Simulation summary

Calculations on Ga₂MnTeS₃ (space group P1) with r2SCAN shifted to the HSE06 gap yield a n∞ of 2.45, an ε_inf of 6.00, an index of refraction n for 589 nm light of 2.61, a long-wavelength birefringence of 0.052, a birefringence at 589 nm of 0.063 and an Abbe coefficient of 11.
Calculations on C₁₆H₁₆Au₂Cl₄CuN₁₀ (space group C2/m) with r2SCAN+rVV10 shifted to the HSE06 gap yield a n∞ of 1.70, an ε_inf of 2.87, an index of refraction n for 589 nm light of 1.72, a long-wavelength birefringence of 0.243, a birefringence at 589 nm of 0.256 and an Abbe coefficient of 36.
Calculations on MnKFrCl₄ (space group P2₁/m) with r2SCAN+U+rVV10 shifted to the HSE06 gap yield a n∞ of 1.66, an ε_inf of 2.77, an index of refraction n for 589 nm light of 1.69, a long-wavelength birefringence of 0.015, a birefringence at 589 nm of 0.016 and an Abbe coefficient of 44.
With r2SCAN shifted to the HSE06 gap, we obtain for WNa₃O₃F₃ (space group R3) a n∞ of 1.64, an ε_inf of 2.68, an index of refraction n for 589 nm light of 1.66, a long-wavelength birefringence of 0.142, a birefringence at 589 nm of 0.155 and an Abbe coefficient of 40.
Calculations on ordered PbBr₁.₅Cl₀.₅ (space group C2/m) with r2SCAN shifted to the HSE06 gap with spin–orbit coupling yield a n∞ of 2.22, an ε_inf of 4.92, an index of refraction n for 589 nm light of 2.35, a long-wavelength birefringence of 0.078, a birefringence at 589 nm of 0.096 and an Abbe coefficient of 12.
With r2SCAN+rVV10 shifted to the HSE06 gap, we obtain for CuSm₂FrS₄ (space group Cmcm) a n∞ of 2.41, an ε_inf of 5.82, an index of refraction n for 589 nm light of 2.57, a long-wavelength birefringence of 0.126, a birefringence at 589 nm of 0.205 and a photon energy hν at the 1 per micron onset of direct absorption of 3.17 eV.
Calculations on Ba2GeS4 (space group Ama2) with r2SCAN+rVV10 shifted to the HSE06 gap yield a n∞ of 2.16, an ε_inf of 4.68, an index of refraction n for 589 nm light of 2.25, a long-wavelength birefringence of 0.055, a birefringence at 589 nm of 0.062 and an Abbe coefficient of 19.
Calculations on HgGaPaO5 (space group C2/c) with r2SCAN shifted to the HSE06 gap yield a n∞ of 1.92, an ε_inf of 3.69, an index of refraction n for 589 nm light of 1.97, a long-wavelength birefringence of 0.183, a birefringence at 589 nm of 0.196 and an Abbe coefficient of 28.
With r2SCAN shifted to the HSE06 gap, we obtain for ReCuF₆ (space group Cc) a n∞ of 2.07, an ε_inf of 4.27, an index of refraction n for 589 nm light of 3.13, a long-wavelength birefringence of 0.176, a birefringence at 589 nm of 0.610 and a photon energy hν at the 1 per micron onset of direct absorption of 2.19 eV.
Calculations on SnAg₂BaTe₃Se (space group P1) with r2SCAN+rVV10 shifted to the HSE06 gap yield a n∞ of 2.96, an ε_inf of 8.76, an index of refraction n for 589 nm light of 3.44, a long-wavelength birefringence of 0.294, a birefringence at 589 nm of 0.682 and a photon energy hν at the 1 per micron onset of direct absorption of 1.42 eV.
Calculations on TlMgPS4 (space group P21/m) with r2SCAN shifted to the HSE06 gap yield a n∞ of 2.35, an ε_inf of 5.55, an index of refraction n for 589 nm light of 2.48, a long-wavelength birefringence of 0.088, a birefringence at 589 nm of 0.117 and an Abbe coefficient of 15.
Calculations on Fr2YInBr6 (space group Fm-3m) with r2SCAN+rVV10 shifted to the HSE06 gap yield a n∞ of 1.88, an ε_inf of 3.52, an index of refraction n for 589 nm light of 1.94, an Abbe coefficient of 17, a photon energy hν at the 1 per micron onset of direct absorption of 3.59 eV and a calculated optical absorption onset relative to Eg of 0.09 eV.
Calculations on Cs6K3GaSb4 (space group P63/mmc) with r2SCAN+rVV10 shifted to the HSE06 gap yield a n∞ of 2.58, an ε_inf of 6.63, an index of refraction n for 589 nm light of 3.19, a long-wavelength birefringence of 0.369, a birefringence at 589 nm of 0.747 and a photon energy hν at the 1 per micron onset of direct absorption of 1.71 eV.
With r2SCAN+rVV10 shifted to the HSE06 gap, we obtain for Er₂CeRb₃S₆ (space group C2/m) a n∞ of 2.00, an ε_inf of 3.99, an index of refraction n for 589 nm light of 2.05, a long-wavelength birefringence of 0.073, a birefringence at 589 nm of 0.084 and an Abbe coefficient of 27.
Calculations on SmK₃Si₂O₇ (space group P6₃/mcm) with r2SCAN shifted to the HSE06 gap yield a n∞ of 1.61, an ε_inf of 2.59, an index of refraction n for 589 nm light of 1.62, a long-wavelength birefringence of 0.002, a birefringence at 589 nm of 0.003 and an Abbe coefficient of 58.
With r2SCAN shifted to the HSE06 gap with spin–orbit coupling, we obtain for PaO₂Cl (space group Cmcm) a n∞ of 2.00, an ε_inf of 4.00, an index of refraction n for 589 nm light of 2.05, a long-wavelength birefringence of 0.101, a birefringence at 589 nm of 0.113 and an Abbe coefficient of 26.